With DFT (r2SCAN), we obtain for Ni2TiS4 (C2/m) a crystal density of 4.32 g/cm³, a decomposition energy (negative if stable) of 33 meV atom⁻¹, a crystal binding energy relative to isolated atoms of 4.56 eV per atom and a total density of states (TDOS) at E_F of 0.08 per eV per atom.
Calculations on YIn2N3 (P-3m1, no. 164) with r2SCAN+rVV10 yield a crystal density of 7.58 g/cm³, a decomposition energy (negative if stable) of 91 meV atom⁻¹ and a crystal binding energy relative to isolated atoms of 4.69 eV per atom.
Calculations on Zn3WO6 (Pna2_1, no. 33) with DFT (r2SCAN) yield a crystal density of 7.13 g/cm³, a decomposition energy (negative if stable) of 40 meV atom⁻¹ and a crystal binding energy relative to isolated atoms of 4.84 eV per atom.
Calculations on ZrTaN3 (Ibca, no. 73) with DFT (r2SCAN) yield a crystal density of 8.49 g/cm³ and a crystal binding energy relative to isolated atoms of 7.14 eV per atom.
With r2SCAN+rVV10, we obtain for Y2ZrGeSe6 (P2/c, no. 13) a crystal density of 4.93 g/cm³, a decomposition energy (negative if stable) of 25 meV atom⁻¹ and a crystal binding energy relative to isolated atoms of 5.08 eV per atom.
Calculations on BaNi2Cl6 (Pnma, no. 62) with r2SCAN+U yield a crystal density of 3.64 g/cm³ and a decomposition energy (negative if stable) of 69 meV atom⁻¹.
With DFT (r2SCAN), we obtain for Sn5C (R-3m) a crystal density of 5.02 g/cm³, a decomposition energy (negative if stable) of 294 meV atom⁻¹, a crystal binding energy relative to isolated atoms of 3.69 eV per atom and a total density of states (TDOS) at E_F of 0.02 per eV per atom.
With hybrid DFT (HSE06), we obtain for Cs4Ag2VPS8 (P-1, no. 2) a crystal density of 3.42 g/cm³.
Calculations on In2TeSe5 (P1, no. 1) with r2SCAN+rVV10 yield a crystal density of 5.47 g/cm³, a decomposition energy (negative if stable) of 29 meV atom⁻¹ and a crystal binding energy relative to isolated atoms of 3.06 eV per atom.
With DFT (r2SCAN), we obtain for VMo2Cr (P4/nmm, no. 129) a crystal density of 8.46 g/cm³, a decomposition energy (negative if stable) of 17 meV atom⁻¹, a crystal binding energy relative to isolated atoms of 4.94 eV per atom and a total density of states (TDOS) at E_F of 0.41 per eV per atom.
Calculations on rock-salt SrSe (Fm-3m, no. 225) with DFT (r2SCAN) yield a crystal density of 4.48 g/cm³ and a crystal binding energy relative to isolated atoms of 4.54 eV per atom. When it is measured, the density is 4.54 g/cm³ and the cohesive energy is 776 kJ/mol (heats of formation).
With DFT-PBEsol, we obtain for Ti3VB4 (Pm, no. 6) a crystal density of 4.94 g/cm³, a decomposition energy (negative if stable) of 13 meV atom⁻¹ and a total density of states (TDOS) at E_F of 0.48 per eV per atom.